Calculated properties

| compound | space group | case | functional | remark | result |
|---|---|---|---|---|---|
| amorphous In-Ga-Zn oxide (In:Ga:Zn = 2:1:1) | - | O atom (bonded to 2 In and 1 Ga; to 1 In, 1 Ga and 1 Zn without the defect; 2.17 Å from the defect) at an O vacancy holding one H (charge -1; as H on metal; the missing O was bonded to 3 In and 1 Ga; nearest metals In at 1.8 Å, In at 2.4 Å, Ga at 2.6 Å, In at 3.5 Å and In at 3.6 Å) | DFT-r2SCAN | not checked against measurements; a learned potential made the glass; it may ionize in a larger cell; metals trap two of the electrons, and in HSE06 such forms are almost never as stable as charge +1; includes a lasting rearrangement of the glass; without the cell's charged background, about 0.2 eV higher per unit of positive charge; with the core hole its sign may differ | O 1s XPS binding energy shift (initial-state approximation) referenced to the mean of all O sites in the defect-free film -0.87 eV; initial-state contribution to the O 1s binding energy shift, referenced to the same atom with no defect present -0.60 eV |
| gaseous Cu(allyl)2 | - | name: bis(allyl)copper | ωB97M-V//ωB97X-D3(BJ) | - | anion energy at the rearranged equilibrium geometry minus that at the neutral geometry -1.24 eV |
| reaction Ir(MeCp)* + O* → Ir* + cyclo[C(CH3)(O)CHCHCHCH]* on Ir(211) | - | - | rev-vdW-DF2 | the saddle is only one stage's, and another may be higher; the barrier may be too low, as DFT didn't follow the whole path; DFT didn't follow the whole path | TS Ir···C distance (bond cleavage) 2.77 Å; carbon-oxygen distance in the activated complex (bond being formed) 1.43 Å; magnitude of the TS imaginary frequency with the slab atoms held fixed 54 cm^-1; net Bader charge of the adsorbate at the transition state -0.48 e; ZPE(TS) − ZPE(reactant state) -0.03 eV |
| pair of neutral Nb and Ta atoms in vacuum | - | different orbitals for different spins, lowest state found | scalar-relativistic Hartree-Fock | unlike r2SCAN's | net number of unpaired electrons at 0.35 Å 4; net number of unpaired electrons at 1.5 Å 2; net number of unpaired electrons at 1.8 Å 0.00 |
| one Re adatom on freestanding monolayer h-BN with a ring vacancy of six atoms whose 6 edge atoms each bear one H | - | - | RPBE on r²SCAN+rVV10 geometries | the same calculation in r2SCAN+rVV10 missed its lab check; the path didn't fully converge | energy relative to an adatom on the pristine sheet at the transition state for passing through 0.29 eV |
| niobium mononitride | P-6m2 | diffusion of interstitial H | PBEsol on rescaled r²SCAN geometries | not checked against measurements | classical energy barrier to three-dimensional migration (no ZPE) 2.17 eV; 3D diffusion barrier with r2SCAN zero-point correction 2.18 eV |
| Ca and Ta co-doped wurtzite AlN (33.3% and 16.7% of cation sites, respectively) | - | stress-free, Al24Ca16Ta8N48 SQS supercell, one configuration | r²SCAN+rVV10 | - | average QTAIM atomic charge of Al 2.48 e; average QTAIM atomic charge of Ta 2.45 e; average QTAIM atomic charge of Ca 1.43 e; average QTAIM atomic charge of N -2.12 e |
| gas-phase dissociation CuF(dmap)⁻ → Cu(dmap)⁻ + F | - | dmap: 1-dimethylamino-2-propoxo | ωB97M-V//ωB97X-D3(BJ) | not checked against measurements | energy change on dissociation at 0 K 5.93 eV |
| gas-phase reaction Sc(N(CH3)2)3 → ScH(N(CH3)2)2 + CH3NCH2 | - | - | r²SCAN-D4//PBE0-D3(BJ) | not checked against measurements | reaction enthalpy at 298 K 199.0 kJ/mol |
| V_O near the a-HfO2/a-In3GaZn2O8 interface | - | 2.0 Å into the amorphous In3GaZn2O8 from interface 2, total charge +1, reaction: H in the O vacancy → the vacancy + H on a nearby anion | HISS | one path at one site in one model; may include a change elsewhere in the stack; not checked against measurements | forward barrier height 1.62 eV; reverse barrier 1.11 eV; reaction energy, ΔE 0.51 eV |
| RuF + OH⁺ product channel in the gas-phase dissociation of RuF(OH)⁺ | - | - | ωB97M-V//ωB97X-D3(BJ) | not checked against measurements; a ground state's spin is unsure | energy change on dissociation at 0 K 7.45 eV |
| wurtzite GaN(0001) capacitor with shorted NiAl(110) electrodes | - | 8 cation planes thick, CsCl-type NiAl strained to fit the film, abrupt single-domain model, at the interface that the polarization points toward | r²SCAN+rVV10 | not checked against measurements | interlayer spacing between the last cation layer of the film and the first electrode layer 2.37 Å; out-of-plane buckling of the electrode's atomic layer adjacent to the film 0.24 Å; Q_Bader/A of the electrode's nearer half -0.98 e/nm²; mean Bader charge on the outermost nitrogen atoms of the film -1.58 e; height of the film's outermost N atom relative to its last cation plane -0.67 Å |
| t-phase ZrO2 (P42/nmc) with 18.8% Nd (cation-site basis) and 4.69% compensating O vacancies (O-site basis) | - | stress-free, Zr26Nd6O61 SQS supercell, one configuration | DFT (LDA) | not checked against measurements; the tetragonal cell is distorted, and is tetragonal only on average; nearer to cubic than to tetragonal | min(a_pc, b_pc, c_pc) 5.124 Å; length of the middle pseudocubic axis 5.131 Å; pseudocubic long-axis length 5.134 Å |
| an isolated pair of neutral Na and Ar atoms | - | lowest electronic state found | scalar-relativistic r²SCAN | - | highest occupied one-electron energy level at an internuclear separation of 0.125 Å -3.97 eV; highest occupied one-electron energy level at an internuclear separation of 0.15 Å -4.28 eV; highest occupied one-electron energy level at an internuclear separation of 0.2 Å -4.66 eV; highest occupied one-electron energy level at an internuclear separation of 0.25 Å -4.70 eV; highest occupied one-electron energy level at an internuclear separation of 0.3 Å -5.07 eV; highest occupied one-electron energy level at an internuclear separation of 0.35 Å -5.39 eV |
| planar-constrained hexagonal h-Al0.75Sc0.25N with 8.33% of the cations replaced by B | - | +2% biaxial strain relative to the wurtzite phase's (0001) plane, one Al32Sc12B4N48 SQS cell | HSE06 on r²SCAN+rVV10 geometries | not checked against measurements | valence-band edge referenced to that of the wurtzite film, with anion-site alignment 0.32 eV; conduction band minimum relative to that of the wurtzite film, aligned at the anions -0.02 eV |
| Cu-doped Mo(111) (one substitutional dopant, site 0.7 Å below the surface) | - | - | RPBE on rescaled rev-vdW-DF2 geometries | the same calculation in rev-vdW-DF2 missed its lab check on pure metals; reference state: run without spin, though it may be magnetic | impurity segregation energy, E(this site) − E(same site type 5.2 Å deep) -1.02 eV |
| Ta3N5 | Cmcm | S on N's site, on the 8f site with 3 Ta neighbours at a mean 2.01 Å | DD-RSH-CAM | a further charge may be stable; this method missed its lab check | most positive stable charge state 1 e; lower limit of the stable charge states 0.00 e |
| gas-phase reaction NbBr → Nb + Br | - | - | CCSD(T)//PBE0-D3(BJ) | not checked against measurements; spin-orbit coupling is treated only roughly | bond dissociation enthalpy (BDE) at 298 K 374.7 kJ/mol |
| single Nb atom on freestanding 1H-phase MoS2 monolayer with both S atoms removed from each of two neighbouring columns | - | - | RPBE on r²SCAN+rVV10 geometries | not checked against measurements; leaving the opening costs more; a lower state that displaces an atom of the sheet isn't counted | energy barrier for passing through the monolayer from its lowest-energy site 2.36 eV |
| Ga_S point defect in suspended monolayer GaS | - | - | dielectric-dependent range-separated hybrid r²SCAN | the defect holds the carrier little better than the perfect sheet does; such values missed their lab check | (-/2-) double acceptor level above the valence band 4.44 eV; (-/2-) double acceptor level below the conduction band -0.14 eV; (-1/-2) charge transition level relative to the vacuum level -2.90 eV |
| a-SiO2 with a surface OH coverage of 4.1 per nm² | - | reaction O-[C4H12NSi]* + Hf(OtBu)4 → O-Hf(OtBu)3* + [C4H12NSi]OtBu (Hf(OtBu)4 = tetrakis(tert-butoxo)hafnium) at a full inhibitor layer of bis(dimethylamino)dimethylsilane (bound by SiMe2(NMe2)2 + H* → SiC4H12N* + C2H7N; 2.1 per nm²), less one molecule per cell,, in-plane cell area 1.45 nm² | HSE06-D3(BJ)//r²SCAN+rVV10 | not checked against measurements; from a constrained structure, not a true saddle; one patch of a glass that a learned potential made; the reference layer relaxed to a lower form; the slab has a lower form | E_TS − E(separated reactants) 0.98 eV |
| wurtzite GaN with Sc on 41.7% of the cation sites, with the dopants filling whole columns along c | - | stress-free, Ga28Sc20N48 cell, uniform polarization reversal through the layered hexagonal structure | DFT (LDA) | - | ½ΔP on switching, c-axis component 112.0 μC/cm2 |
| Cu (111), bare | - | reaction Ru(dmbd)(CO)3 → Ru(dmbd)(CO)2* + CO* (Ru(dmbd)(CO)3 = tricarbonyl(2,3-dimethylbutadiene)ruthenium) at a full inhibitor layer of butanethiol (bound by BuSH → C4H9S* + ½ H2; 6.1 per nm²), cell footprint 1.48 nm², gas pressure set to 10 Pa | transition-state theory on r²SCAN+rVV10 | not checked against measurements; a surface atom is drawn up, over an unknown barrier; from a constrained structure, not a true saddle; with estimated vibrations | Arrhenius E_a of the reaction from the adsorbed state at 250 °C 4.89 eV; base-10 logarithm of the Arrhenius A factor for reaction from the adsorbed precursor state in s⁻¹ at 250 °C 11.1; log10 k_fwd (k_fwd in s⁻¹, adsorbed reactant) at 250 °C -36.1; log10 of the reactive sticking coefficient at 250 °C -51.7 |
| Ir self-diffusion along the coincidence interface of Ir(111) with Al-terminated α-Al2O3(0001) | - | 3:1 heterointerface supercell, azimuthal angle 30°, misfit strain of -1.1% and -1.1% accommodated in Al2O3 | RPBE | the same calculation in r2SCAN missed its lab check; an idealized interface; the cell's two interfaces act on each other across the thin layer | V_Ir migration barrier along [-101] 2.26 eV; V_Ir migration barrier along [1-21] 2.26 eV; Ir SIA migration energy along [-101] 2.09 eV; Ir SIA migration energy along [1-21] 2.09 eV |